Task: estimate the r2SCAN, for the best-conducting or the mean polarisation result for Ca2IOsSi (space group R3m) (wavelength: 633, thickness: 10).
Answer: ħω_p of the lowest plasmon (most conductive polarisation or polarisation average) 1.20 eV and interband onset energy (interband ε₂ = 1, best-conducting or average polarisation) 1.30 eV

Task: estimate the r2SCAN, for the best-conducting or the mean polarisation result for PdCu3Zn4 (space group Im-3m).
Answer: ħω_p of the lowest plasmon (most conductive polarisation or polarisation average) 2.77 eV

Task: estimate the r2SCAN, for the best-conducting or the mean polarisation result for SrMg2Pt2 (space group I4/mmm).
Answer: ħω_p of the lowest plasmon (most conductive polarisation or polarisation average) 7.04 eV

Q: What does r2SCAN, for the best-conducting or the mean polarisation give for Nb3Re2 (space group P4/mmm)?
A: The ħω_p of the lowest plasmon (most conductive polarisation or polarisation average) is 14.88 eV.

Q: What does r2SCAN+rVV10, for the best-conducting or the mean polarisation give for IrPd2Te6 (space group P-31m) (remark: above a zero of ε1 at 4.94 eV that is too damped to count)?
A: The ħω_p of the lowest plasmon (most conductive polarisation or polarisation average) is 19.22 eV.

Q: What does r2SCAN, for the best-conducting or the mean polarisation give for Cu8Li15Si8 (space group R-3m)?
A: The ħω_p of the lowest plasmon (most conductive polarisation or polarisation average) is 2.24 eV.

Q: What does r2SCAN, for the best-conducting or the mean polarisation give for NaLi5Sn2 (space group R3m)?
A: The ħω_p of the lowest plasmon (most conductive polarisation or polarisation average) is 2.00 eV.

Q: What does r2SCAN, for the best-conducting or the mean polarisation give for CaPd2Zn3 (space group P6/mmm)?
A: The ħω_p of the lowest plasmon (most conductive polarisation or polarisation average) is 6.96 eV.